| Formula | Space group | Theory | Remark | Conduction-band effective mass [m_e] |
|---|---|---|---|---|
| Ca2Sc2O5 | C2/m, no. 12 | WC | - | 0.85 |
| Sn3Te2I2 | C2/m, no. 12 | r2SCAN+rVV10 | - | 0.23 |
| K2PbSnBi2 | P3m1, no. 156 | TASK | - | 0.20 |
| Na2AlGaS4 | I-42m, no. 121 | WC | - | 0.26 |
| GaB3As3Sb | P3m1, no. 156 | r2SCAN | doubtful: the gap is so narrow that the bands may be inverted | 0.28 |
| Cd3SnTe4 | I-42m, no. 121 | r2SCAN | doubtful | 0.27 |
| HgMg3S3Te | R3m, no. 160 | HSE06 | - | 0.18 |
| LiAgSO4 | I-4 | PBEsol | - | 0.61 |
| CsBrCl2 | P63/mmc | mTASK | - | 3.95 |
| CN2OS2 | P2_12_12_1, no. 19 | LDA | - | 2.39 |
| CsTaO3 | R-3, no. 148 | PBEsol | - | 0.95 |
| Rb2CaCl4 | I4/mmm, no. 139 | rSCAN | - | 0.45 |
| Pb5Se4Te | C2/m, no. 12 | HISS | doubtful | 0.15 |
| PbZn3TeSe3 | Pm, no. 6 | HISS | - | 0.32 |
| Cs4OBrI | I4mm | r2SCAN | - | 0.40 |
| Mg2Zn2SnSiO8 | C2/m | PBEsol | - | 0.28 |